{"compound": "a-In–Ga–Zn–O with cation ratio In:Ga:Zn = 1:1:4", "system": "In atom (with a share of the trapped electrons; neighbours O at 2.17, 2.17 and 2.43 Å; nearest metal Zn at 2.70 Å; 1.08 Å from the defect) at an O vacancy (charge 0; the missing O was bonded to 1 In, 1 Ga and 1 Zn; nearest metals In at 1.1 Å, Zn at 1.8 Å, Ga at 2.9 Å, Zn at 3.1 Å and Zn at 3.3 Å)", "method": "r2SCAN ΔSCF", "remark": "not checked against measurements; a learned potential made the glass", "XPS chemical shift ΔE_b of the In 3d level relative to its mean in the defect-free film [eV]": 0.22}
{"compound": "zinc-blende gallium(III) arsenide", "space_group": "#216", "system": "O at an interstitial site, charge state -2, free-carrier scattering neglected, defect concentration 1 × 10²⁰ cm⁻³", "method": "PBEsol (partly with r2SCAN force constants) + T-matrix and Boltzmann transport", "remark": "the same calculation in r2SCAN missed its lab check on dopants that give free carriers; the defect's scattering is probably a little low", "phonon thermal conductivity at room temperature including only the defect's force-constant perturbation and not its mass [W/mK]": 20.7}
{"compound": "amorphous Si3N4 surface with 4.3 NH2 nm⁻² and 4.3 NH nm⁻²", "system": "reaction [C2H3O2]* + Mo(cht)(CO)3 → [C2H3O2]Mo(cht)(CO)2* + CO (Mo(cht)(CO)3 = tricarbonyl(cycloheptatriene)molybdenum) at a full inhibitor layer of acetic acid (bound by AcOH + NH2* → C2H3O2* + NH3; 4.3 per nm²), less one molecule per cell,, surface cell area 1.16 nm²", "method": "rev-vdW-DF2//r2SCAN+rVV10", "remark": "not checked against measurements; its edge-sharing tetrahedra may be unusually reactive; one patch of a glass that a learned potential made; the slab has a lower form", "ΔE_r for forming the adsorbed products from the non-interacting reactants [eV]": 0.37}
{"compound": "gas-phase dissociative ionization e⁻ + SiMe(NHMe) → SiMe + NHMe⁺ (rearranged) + 2 e⁻", "method": "r2SCAN-D4//ωB97X-D3(BJ)", "remark": "not checked against measurements", "reaction threshold energy from thermochemistry at 0 K [eV]": 10.27}
{"compound": "reaction Ru(EtCp)(dmpd)(g) + 28 N2O(g) → Ru(s) + 14 CO2(g) + 10 H2(g) + 28 N2(g)", "system": "dmpd: 2,4-dimethylpentadienyl", "method": "optB88-vdW//rev-vdW-DF2", "remark": "this method missed its lab check, putting depositions too far uphill", "electronic contribution to the reaction energy [eV]": -64.81, "reaction free energy ΔG(T = 200 °C, p_i = 1 bar for each gas) [eV]": -83.15, "reaction free energy ΔG(T = 300 °C, p_i = 1 bar for each gas) [eV]": -86.34, "reaction free energy ΔG(T = 400 °C, p_i = 1 bar for each gas) [eV]": -89.60}
{"compound": "nonpolar orthorhombic Pbcn polymorph of HfO2 at an Co cation fraction of 3.12% and a compensating O-vacancy site fraction of 1.56%", "system": "σ = 0, single SQS configuration, Hf31CoO63", "method": "r2SCAN+rVV10", "average QTAIM atomic charge of Co [e]": 1.36, "average QTAIM atomic charge of Hf [e]": 2.73, "average QTAIM atomic charge of O [e]": -1.37}
{"compound": "GaMe3 adsorbed on hydroxylated bixbyite In2O3(111), with 3.4 bridging OH per nm²", "system": "molecular adsorption, coverage 0.56 nm⁻²", "method": "RPBE-D3//r2SCAN+rVV10", "remark": "not checked against measurements; at best metastable, as a reacted form is lower in r2SCAN+rVV10", "adsorption energy, negative when adsorption is favourable [eV]": -1.01}
{"compound": "monoclinic zirconium oxide", "space_group": "#14", "system": "F at an interstitial site, N↑ − N↓ equivalent to 1 μB at q = 0 and 0 μB at q = -1, higher-lying local minimum at q = -1", "method": "r2SCAN + one-dimensional multiphonon theory with HSE06 coupling", "remark": "the host also self-traps holes; from an extrapolated curve; near or past the s-wave limit, so it only shows fast capture; such values missed their lab check badly, and real capture can be far faster", "σ_p (direct multiphonon, 300 K, q = -1) [cm²]": 8.4e-15}
{"compound": "*AlH3I → *AlH3 + *I on Al3Ti(110) (Al-terminated)", "method": "rev-vdW-DF2", "remark": "this method puts whole depositions too far uphill", "ΔE_rxn (species adsorbed separately) [eV]": 0.03}
{"compound": "a free-standing (001) film of 2 cation layers cut from polar orthorhombic (Pca21) HfO2", "system": "polar axis c, with 1 × (F⁻ added on the positive face and O replaced by F on the negative face) per 26 Å² cell, faces named by its polarization as cut", "method": "PBEsol on r2SCAN+rVV10 geometries", "remark": "not checked against measurements; the film left that phase as it relaxed, and what it became depends on the search", "area-normalized excess energy ΔE/2A (average of both faces, relative to the crystal and free HF and H2O at 0 K) [J/m2]": 0.864, "E_rel w.r.t. bulk monoclinic P21/c, HF(g) and H2O(g) at 0 K [meV per cation]": 766.6, "vacuum level of the positively polarized surface relative to the negatively polarized surface [eV]": 0.93}
{"compound": "a shorted capacitor of polar (Pca21) Hf0.5Zr0.5O2 (001) between Rh(110) electrodes", "system": "8 cation planes thick, ordered alloy, fcc Rh strained to fit the film, abrupt single-domain model, polarization counted from cubic fluorite, polarized from bottom to top, with one O moved from the film's outermost layer into the electrode at the top interface, one per 79 Å², neutral cell, planes counted from the interface that the polarization points away from", "method": "r2SCAN+rVV10", "remark": "not checked against measurements", "mean Bader charge per cation in cation plane 7 [e]": 2.66, "mean Bader charge per cation in cation plane 8 [e]": 2.38}
{"compound": "InGaZnO4 (R3m) with Al on 6.25% of the Ga sites (7.7×10²⁰ cm⁻³)", "system": "crystal with Ga and Zn in separate layers, periodic array of neutral dopants, at the undoped r2SCAN lattice, no spin-orbit coupling", "method": "LAK on r2SCAN geometries", "remark": "the same calculation in HSE06 missed its lab check", "theoretical change in E_g with doping (host-like valence edge to host-like conduction edge) [eV]": 0.031}
{"compound": "Cu(100), with half a layer of Cl in fourfold hollows (c(2×2))", "system": "reaction Cl* + BuSH → SBu* + HCl (BuSH = butanethiol), 1.01 nm² periodic slab, gas held at 10 Pa", "method": "transition-state theory on optB88-vdW//r2SCAN+rVV10", "remark": "not checked against measurements", "Arrhenius activation energy for product desorption into the gas phase at 250 °C [eV]": 0.25, "log10 k_des (k_des in s⁻¹) for the gaseous product at 250 °C": 11.8}
{"compound": "cubic boron arsenide", "system": "Al substitutional on B, defect conc. 1E20/cm³, charge 0", "method": "PBEsol (partly with r2SCAN force constants) + T-matrix and Boltzmann transport", "remark": "the same calculation in r2SCAN missed its lab check", "LTC at room temperature with a 20 nm boundary MFP [W/mK]": 18.6, "LTC at room temperature with a 100 nm boundary MFP [W/mK]": 51.4, "LTC at room temperature with a 1000 nm boundary MFP [W/mK]": 110}
{"compound": "α-cristobalite SiO2(101) with 4.9 single silanols per nm²", "system": "reaction O-TaCl4* + ZnEt2 → O-TaEtCl3* + ZnEtCl (ligand swap with a co-reactant; following O-H* + TaCl5 → O-TaCl4* + HCl; the grafted Ta is bonded to one O and one OH of the surface), 1.63 nm² cell", "method": "rev-vdW-DF2//r2SCAN+rVV10", "remark": "not checked against measurements", "adsorption energy before reaction (negative if bound) [eV]": -0.55, "E(separated products) − E(separated reactants) [eV]": -0.13, "energy of the separated products relative to the separated reactants, at the best site found [eV]": -0.26, "reaction energy from separated reactants to adsorbed products, before desorption [eV]": -0.75, "desorption energy E_des (gaseous product) [eV]": 0.62}
{"compound": "Mo(110), with half a layer of O in threefold hollows (2×1)", "system": "reaction RuO4 → RuO3* + O*, 1.12 nm² cell", "method": "RPBE//r2SCAN+rVV10", "remark": "r2SCAN+rVV10 missed its lab check on barriers; a higher saddle may lie on the way; includes a rearrangement of the surface; other bonds change too; the adsorbed molecule has a nearly broken bond", "ΔE‡ (from the adsorbed state) [eV]": 0.35}